First-principles data

1. otherwise bare Si(001)-(2×1) with one P atom immediately beneath the site, reaction SiH2Cl* → SiH2* + Cl* (decomposition of an adsorbed fragment; the group's Cl moves to a surface Si atom that is three or more bonds from its site, and its Si atom bonds to a surface Si atom that is two bonds from its site) at the two atoms of one dimer (Si-SiH2Cl and Si-Cl), 2.36 nm² cell: r²SCAN+rVV10 (remark: not checked against measurements; the reference surface relaxed to a lower form) net energy change on reaction, ΔE -0.97 eV
2. reaction Ni(iPr-dad)* → Ni* + iPr-dad* on Ni/Si-terminated NiSi(010) (axes b < a < c), iPr-dad: 1,4-diisopropyl-1,4-diazabutadiene: optB88-vdW//rev-vdW-DF2 (remark: this method puts whole depositions too far uphill; the surface itself rearranges) reaction energy at infinite separation of the adsorbed species -0.25 eV
3. F-terminated bixbyite In2O3(111) (3.4 F nm⁻²), ligand transfer F* + Zn(CH3)2 → CH3* + ZnF(CH3), which hands CH3 to a top In atom (originally bonded to 3 O and 3 F), 1.78 nm² cell: HSE06-D3(BJ)//r²SCAN+rVV10 (remark: not checked against measurements) ΔE (separated reactants → separated products) 0.78 eV, energy of reaction from the isolated reactants to the adsorbed products, without desorption -0.71 eV, E_des(product) 1.49 eV
4. amorphous phase of HfSiO4, reaction Si-O + NH3 → Si-NH2 + H-O of one molecule with one Si-O bond, at one 1.62 Å bond picked as typical, with the attacked Si bonded to 4 O, and the leaving O to 2 Si at an angle of 133° to the bond: r²SCAN+rVV10 (remark: this method missed its lab check on reaction energies; a learned potential made the glass; other bonds change too; the search is unsure in glasses with a metal; the search may have missed a lower form) overall reaction energy from the free gas molecule and guest-free glass to the product (negative if downhill) -0.61 eV
5. Si0.5Ge0.5(100), with OH on each dimer's Si and H on its Ge, on alternate sides of the row, etch step (*GeH)(*Si)2Si(OH) + HF(g) + H2O(g) → (*GeH)(*Si)SiF(OH) + *SiH + H2O(g) (HF breaking the Si-Si back bond, with H2O as the proton's relay), at the Si that starts bonded to O at 1.66, Si at 2.35, Si at 2.36 and Ge at 2.47 Å, whose 2.35 Å bond breaks, 1.22 nm² cell: r²SCAN+rVV10 (remark: not checked against measurements; one random arrangement of the alloy; other bonds change too) ΔE_rxn with reactants and products at infinite separation -0.83 eV, ΔE_rxn from isolated reactants to adsorbed products (before desorption) -1.31 eV
6. elementary step HCl* → Cl* + H* on the (110) surface of RhAl terminated by both Al and Rh, pre-covered with 8.9 O per nm², 1.01 nm² cell: r²SCAN+rVV10//rev-vdW-DF2 (remark: not checked against measurements; the surface itself rearranges; an adsorbed state may be short-lived; only a state on top of the layer, and a chemisorbed one may have been missed; may include a further rebuilding of the surface) reaction energy at infinite separation of the adsorbed species -1.58 eV
7. dissociation of adsorbed CH2NH into adsorbed CH2N and H on the Al/Ru-terminated RuAl(110) surface: RPBE//rev-vdW-DF2 (remark: not checked against measurements) reaction energy at infinite separation of the adsorbed species -0.52 eV
8. HfSi(210) surface reaction SiHBr3* → SiBr3* + H* (Si-terminated slab, cell edges b < c < a): rev-vdW-DF2 (remark: not checked against measurements) reaction energy at infinite separation of the adsorbed species -0.41 eV